| Formula | Space group | Functional | Result |
|---|---|---|---|
| C15H15Hf | P63/m | r2SCAN+rVV10 | magnitude of the Hf spin magnetic moment with spin-orbit coupling 0.34 Bohr magnetons; net spin magnetic moment including spin–orbit interaction 1.00 μB per formula unit |
| TlSc(SO4)2 | C2/m | r2SCAN meta-GGA | energy separation ΔE to the next valence band 0.03 eV |
| Ti2MnSi2 | Immm | r2SCAN meta-GGA | heat of formation -0.67 eV atom⁻¹ |
| Ba5Cu | Cm | r2SCAN meta-GGA | plasma frequency ωp 0.85 eV; Fermi velocity vF (rms) 1.71 ×10⁵ m/s; bulk resistivity × electron mean free path 128 ×10⁻¹⁶ Ω m²; ωp,min 0.59 eV; ωp,max 0.98 eV; product of resistivity and electron mean free path along the most favourable axis 103 ×10⁻¹⁶ Ω m² |
| ZnGa6Al | Amm2 | r2SCAN meta-GGA | average Bader charge of Zn -0.08 e; average Bader charge of Ga -0.12 e; average Bader charge of Al 0.82 e |
| CaPtP | I41md | r2SCAN meta-GGA | R at λ = 450 nm 37 %; R at λ = 550 nm 43 %; R at λ = 633 nm 47 %; R at λ = 650 nm 49 % |
| CuZrS3 | P21/m | r2SCAN meta-GGA | n-type DOS effective mass 4.0 m0; effective density of states in the conduction band at 300 K 2e+20 cm⁻³; spacing of the two lowest conduction bands in the spin channel of the CBM 0.02 eV; valence-band hole effective mass 0.80 m0; hole DOS mass mdh 2.3 m0; hole effective density of states (Nv) at 300 K 8.9e+19 cm⁻³ |
| MgGe4V2O12 | P1 | r2SCAN+U | electron effective mass along an axis tilted 18 degrees from [11−1] 6.4 m0; electron effective mass along an axis tilted 12 degrees from [1−1−1] 20 m0 |